B4TiZr(11-20) (space group P6/mmm, hexagonal), slab thickness = 6.2 Å; r²SCAN+D3(BJ); calculated band-gap energy: 0.00 eV
BaFO4Ru (space group C2/m, monoclinic), neutral F-site vacancy (VF), 28 atoms per supercell; DFT (PBEsol) (remark: doubtful: the cell isn't fully relaxed); total magnetization of the cell: 5 μB; largest single-site spin moment (m_max): 0.526 μB
Cl3RbSn(010) (space group Amm2, orthorhombic), slab thickness = 7.6 Å; hybrid DFT (HSE06) (remark: doubtful: it includes the strain energy of another functional's geometry); surface energy per unit area: -0.04 J/m²
BiGeLa4Te2 (space group P2/m, monoclinic); DFT (r2SCAN); density of states N(E) averaged over approximately E_F ± 0.4 eV: 0.337 states/eV per atom
blue gold (AuIn2), Mg-on-In substitution (MgIn), substituted fraction x = 1/16; DFT (r2SCAN) (remark: doubtful); density of states N(E) averaged over approximately E_F ± 0.4 eV: 0.298 states/eV per atom
GeHfO8Sn2(010) (space group Cmmm, orthorhombic), slab thickness = 10.0 Å; DFT (PBEsol); ionization potential: 7.16 eV
BaClN3 (space group P21/m, monoclinic), neutral N-site vacancy (VN) (2-fold site), 30 atoms per supercell; hybrid DFT (HSE06); calculated largest energy gap near the Fermi level: 3.737 eV; calculated HOMO-LUMO gap: 1.686 eV; total magnetization of the cell: 1 μB
CrF6LiSr (space group P312, trigonal), neutral F-site vacancy (VF), 27-atom supercell, referenced to the pure elements; DFT (PBEsol); ΔE_f: 5.12 eV
rhombohedral perovskite AlLaO3; EV93; calculated largest energy gap near the Fermi level: 4.137 eV; calculated HOMO-LUMO gap: 4.137 eV; vs experiment: band gap = 5.6 eV (perovskite)
Ag2MgS4Si(100) (space group I-42m, tetragonal), slab thickness = 5.5 Å; DFT (r2SCAN); surface energy per unit area: 0.37 J/m²
Ag2LaZn(10-10) (space group R-3m, rhombohedral), slab thickness = 7.9 Å; DFT (LDA) (remark: doubtful: the cells may differ in a second way, such as a distortion that only some of them made, so their differences needn't come from the stated change); vacuum work function: 3.65 eV
GeTa(001) (space group P213, cubic), slab thickness = 5.1 Å; DFT (r2SCAN); surface energy per unit area: 1.91 J/m²
C4NbScTiZr (space group Imma, orthorhombic); PET-OMAD-S (machine-learned potential); v_t (polycrystal): 5.066 km s⁻¹; Debye temperature Θ_D from the average sound velocity: 741.8 K
Ba2Cu2Mg (space group P4/mbm, tetragonal), neutral Ba-site vacancy (VBa), 40-atom supercell, referenced to the pure elements; N12 (remark: doubtful: it includes the strain energy of another functional's geometry); ΔE_f: 2.32 eV
Mn3PtRh2 (space group P-3m1, trigonal); hybrid DFT (HSE06); magnetic moment per atom: 2.38 Bohr magnetons per atom
Al3As5Ga3P (space group P1, triclinic), S-on-As substitution (SAs) (site 2 of 5), substituted fraction x = 1/10; hybrid DFT (HSE06) (remark: doubtful); substitutional energy: 0.58 eV